First-principles data

With r2SCAN, we obtain for the HfGa2/ZnO(0001) interface an interface energy of -2.26 J/m².

Calculations on HfRu on GaSb(001) with r2SCAN yield an interface energy of 1.28 J/m².

With r2SCAN, we obtain for the ZrSi/c-BN(110) interface an interface energy of 3.18 J/m².

With r2SCAN, we obtain for VSn2 on SiGe(110) an interface energy of 0.92 J/m².

With r2SCAN, we obtain for the Ta5Si3/Si(111) interface, with Er segregation an interface energy of 0.95 J/m².

Calculations on Sc5Si3 on Si(111), with segregated La with r2SCAN yield an interface energy of 0.48 J/m².

With r2SCAN, we obtain for the YSi/InGaAs2(110) interface an interface energy of -0.58 J/m².

Calculations on the WSi2/Si(001) interface, with Ba segregation with r2SCAN yield an interface energy of 1.61 J/m².

Calculations on the PdGa5/4H-SiC(000-1) interface with r2SCAN yield an interface energy of 1.35 J/m².

Calculations on the V3Sb/Ge(111) interface with r2SCAN yield an interface energy of 1.06 J/m².

Calculations on the BaSi/ZnO(10-10) interface with r2SCAN yield an interface energy of -1.80 J/m².

With r2SCAN, we obtain for the Zr5Ge3/Ge(111) interface an interface energy of 0.84 J/m².

Calculations on Yb3Si5 on InAlAs2(001) with r2SCAN yield an interface energy of 0.20 J/m².

With r2SCAN, we obtain for the ErAu/Si(111) interface an interface energy of 0.20 J/m².

With r2SCAN, we obtain for the Pt3Si/GaAs(001) interface an interface energy of 0.41 J/m².

Calculations on the ZrPd3/Ge(001) interface with r2SCAN yield an interface energy of 0.94 J/m².

With r2SCAN, we obtain for the Pd2B/F-terminated diamond(110) interface an interface energy of -3.33 J/m².

With r2SCAN, we obtain for the PdZn/c-BN(001) interface an interface energy of 5.24 J/m².

Calculations on ScCo on Si(110) with r2SCAN yield an interface energy of -0.24 J/m².

With r2SCAN, we obtain for the PdGe/GaSb(110) interface an interface energy of 0.53 J/m².

Calculations on the ReB2/InAlAs2(110) interface with r2SCAN yield an interface energy of 2.73 J/m².

With r2SCAN, we obtain for Pt3In on Ge(111) an interface energy of -1.14 J/m².

With r2SCAN, we obtain for the Sc3RuC4/SiGe(001) interface an interface energy of 0.12 J/m².

With r2SCAN, we obtain for the TaPd3/diamond(001) interface an interface energy of 4.33 J/m².